{"compound": "ZrTiGe2O8", "space_group": "I-4", "system": "-1.2% biaxial strain in the (001) plane", "method": "TM", "remark": "doubtful", "conduction-band effective mass [mₑ]": 6.63}
{"compound": "Au₂AgSn₄", "space_group": "R3̄m, no. 166", "system": "pressurized to 1.5 GPa", "method": "r2SCAN", "volume strain εV [%]": -1.888}
{"compound": "Ge₃Cl₈", "space_group": "F4̄3c, no. 219", "method": "HSE06+D3(BJ)", "calculated bandgap [eV]": 4.74}
{"compound": "Ga₆AlN₂As₅", "space_group": "Cm, no. 8", "method": "PET-OMat-S (machine-learned potential)", "Voigt–Reuss–Hill shear modulus [GPa]": 43.81, "polycrystalline Young's modulus (Hill) [GPa]": 110.1, "ν (Hill average)": 0.256, "longitudinal sound speed in the polycrystalline material [km s⁻¹]": 5.106, "aggregate shear-wave velocity VS [km s⁻¹]": 2.923, "θD from elastic constants [K]": 358.5}
{"compound": "WNi₇", "space_group": "P6̄m2, no. 187", "system": "under uniaxial strain of +1.5% in the [11̄00] direction", "method": "PBEsol", "density of states N(E) averaged over approximately EF ± 0.2 eV [states/eV per atom]": 0.992, "E_strained − E_unstrained [meV atom⁻¹]": 2.073, "uniaxial normal stress (compression negative) [GPa]": 4.143}
{"compound": "Pd2Cu3Au3", "space_group": "P2/m", "method": "MACE-MPA-0 (machine-learned potential)", "Voigt–Reuss–Hill shear modulus [GPa]": 39.53, "polycrystalline Young's modulus (Hill) [GPa]": 108.3, "ν (Hill average)": 0.370, "longitudinal sound speed in the polycrystalline material [km s⁻¹]": 3.773, "aggregate shear-wave velocity VS [km s⁻¹]": 1.715, "θD from elastic constants [K]": 231.6}
{"compound": "cupric molybdate (CuMoO₄)", "space_group": "P4/nbm, no. 125", "method": "MS-PBEl", "total magnetic moment per atom [Bohr magnetons per atom]": 0.17}
{"compound": "UCu₂As₂", "space_group": "P3̄m1, no. 164", "method": "PBEsol", "average volume per atom [Å^3/atom]": 17.9}
{"compound": "In₄Sb₃PS₄", "space_group": "Cm, no. 8", "method": "PET-OMAD-S (machine-learned potential)", "Voigt–Reuss–Hill shear modulus [GPa]": 18.18, "polycrystalline Young's modulus (Hill) [GPa]": 45.02, "ν (Hill average)": 0.238, "longitudinal sound speed in the polycrystalline material [km s⁻¹]": 3.123, "aggregate shear-wave velocity VS [km s⁻¹]": 1.831, "θD from elastic constants [K]": 206.4}
{"compound": "BaPbMnO4", "space_group": "I4mm", "method": "HSE06", "calculated bandgap [eV]": 1.10}
{"compound": "TaW2Cu", "space_group": "Fm-3m", "method": "PBEsol", "mean Fermi velocity ⟨vF⟩ [10⁵ m/s]": 2.472, "elastic stiffness c11 [GPa]": 231.7, "elastic stiffness c12 [GPa]": 246.6, "elastic stiffness c44 [GPa]": 103.5}
{"compound": "SrHfSb2", "space_group": "R-3m", "method": "revTPSS", "remark": "doubtful: it includes the strain energy of another functional's geometry", "formation energy from the elements [eV atom⁻¹]": -0.77}